Calculated properties

When rhombohedral ZnCd6S7 (R3m) is calculated with PET-OMat-S (machine-learned potential), the Voigt–Reuss–Hill shear modulus is 18.54 GPa, the aggregate Young's modulus Y (VRH) is 49.97 GPa, the c11 is 83.45 GPa, the c12 is 40.82 GPa, the c13 is 37.50 GPa and the c33 is 93.60 GPa.

We ran SevenNet-l3i5 (machine-learned potential) on tetragonal ZnTiZr (P4/mmm) and found that its mean atomic volume is 18.5 Å³ per atom.

We ran hybrid DFT (HSE06) on cubic BiSnAg4 (F-43m) and found that its calculated energy band gap is 0.00 eV.

We ran DFT (PBEsol) on trigonal EuMg2As2 (P-3m1) (remark: doubtful) and found that its density of states within about 0.2 eV of the Fermi energy is 1.097 states/eV per atom.

We ran DFT (PBEsol) on monoclinic ZnMg4S2SeTe2 (Cm) and found that its maximum zone-centre phonon frequency ω_max of the modelled cell is 351.8 1/cm and its excess enthalpy over a mechanical mixture of Cm Zn5S2SeTe2 and Cm Mg5S2SeTe2 is 24.95 meV/atom.

We ran MS-PBEl on Nb3Te (Pm-3n) and found that its density of states within about 0.2 eV of the Fermi energy is 0.536 states/eV per atom.

We ran DFT (PBEsol) on tetragonal Sc2LiNaTe4 (I-4) and found that its lowest optical phonon frequency at Γ (imaginary shown as negative) is 33.76 1/cm, its mean clamped-ion dielectric constant is 5.666, its direction-averaged n(0) is 2.380 and its refractive index difference ne − no is 0.027.

We ran HISS on tetragonal AuNi (P4/nmm) (remark: doubtful: the cell isn't fully relaxed) and found that its mean atomic volume is 15.0 Å³ per atom.

When hexagonal V4GePN2 (P-6m2) is calculated with DFT (r2SCAN), the mean atomic volume is 11.3 Å³ per atom.

When trigonal Nb2C (P-3m1) (biaxially strained by +2.4% in the (10-10) plane) is calculated with MS-B86bl, the calculated energy band gap is 0.00 eV. When unstrained NbC0.5 (alloy, orthorhombic) is measured, the band gap is 0 eV (a metal, no gap).

We ran DFT (r2SCAN) on HfZrMoAu (F-43m) and found that its density of states within about 0.2 eV of the Fermi energy is 0.765 states/eV per atom, its average vF is 4.176 10⁵ m/s, its ħω_p (directional average) is 4.887 eV and its bulk resistivity × MFP, directional mean is 9.877 10⁻¹⁶ Ω m².

When orthorhombic PtW2Ti (Ama2) is calculated with DFT (r2SCAN), the mean atomic volume is 15.7 Å³ per atom.

We ran hybrid DFT (HSE06) on InAl3As2Sb2 (R3m) (+1.5% biaxial strain in the (0001) plane) and found that its calculated lowest direct bandgap is 1.041 eV, its E_strain is 4.935 meV/atom and its avg. in-plane stress (+ = tension) is 1.878 GPa.

When monoclinic ZnMgCd4Se5Te (Cm) (biaxially strained by -3% in the (001) plane) is calculated with hybrid DFT (HSE06), the lowest optical phonon frequency at Γ (imaginary shown as negative) is 33.15 1/cm.

We ran hybrid DFT (HSE06) on cubic TlNiCoMn (F-43m) and found that its magnetic moment is 1.54 Bohr magnetons per atom.

We ran DFT (r2SCAN) on tetragonal Al2Se5 (I4/m) (+2% strain applied along the [100] axis) and found that its lowest optical phonon frequency at Γ (imaginary shown as negative) is 81.54 1/cm, its mean clamped-ion dielectric constant is 7.969 and its direction-averaged n(0) is 2.823.

We ran HSE12s on TiNb2Mo3 (Amm2) and found that its density of states within about 0.2 eV of the Fermi energy is 0.836 states/eV per atom.

We ran vdW-DF-C09 on rhombohedral Zn3Pd2 (R-3m) and found that its density of states within about 0.2 eV of the Fermi energy is 0.193 states/eV per atom.

When GaAl4N5 (R3m) (at 8 GPa) is calculated with hybrid DFT (HSE06), the calculated lowest direct bandgap is 4.828 eV.

We ran rVV10 on monoclinic PbLi2GeTeS2Se (Cm) and found that its calculated energy band gap is 1.45 eV.

We ran DFT (PBEsol) on Zn3Se2Te (Imm2) (+1.5% biaxial strain in the (001) plane) and found that its mean atomic volume is 24.4 Å³ per atom.

When hexagonal Pd6Ge2S (P-62m) is calculated with MACE-MPA-0 (machine-learned potential) (remark: doubtful: it relaxed to a cell whose proportions differ from the given one's by over 8%), the compression modulus is 133 GPa.

When Hf3Ru2Au (P4/mmm) is calculated with WC (remark: doubtful: it includes the strain energy of another functional's geometry), the enthalpy of formation is -0.66 eV atom⁻¹.

When rhombohedral ZnGaInO4 (R3m) (+1.5% strain applied along the [1-100] axis) is calculated with PET-OMat-S (machine-learned potential), the mean atomic volume is 12.2 Å³ per atom.

When orthorhombic Al2Pt2RuCoTi2 (C222) is calculated with PET-OMat-S (machine-learned potential) (remark: doubtful: it relaxed to a cell whose proportions differ from the given one's by over 8%), the compression modulus is 188 GPa.

We ran N12 on orthorhombic Cd2PbSe3 (Imm2) and found that its electron band mass is 0.38 m_e.

We ran MACE-MPA-0 (machine-learned potential) on orthorhombic AgSr2Si (Amm2) (remark: doubtful: it relaxed to a cell whose proportions differ from the given one's by over 8%; without LO-TO splitting) and found that its top zone-centre optical mode is 222 1/cm.

When trigonal ordered Ga0.5Al0.5N (P3m1) (3 GPa) is calculated with DFT-LDA, the reciprocal of the direction-averaged inverse hole effective mass is 0.769 m_e.

When tetragonal GaIn4P4As (I-4m2) is calculated with DFT (PBEsol), the enthalpy of formation is -0.22 eV atom⁻¹.

We ran HSE12 on trigonal Zn2MgS3 (P3m1) (1 GPa) and found that its calculated lowest direct bandgap is 3.994 eV.

When Al5P4Sb (I-4m2) is calculated with DFT (r2SCAN), the reciprocal of the direction-averaged inverse hole effective mass is 0.387 m_e.

We ran hybrid DFT (HSE06) on CdZn2In2O6 (R3m) and found that its mean atomic volume is 13.5 Å³ per atom.